* TlBiSe2 in C2/m: PET-OMAD-S (machine-learned potential) atomic volume 28.6 Å³ per atom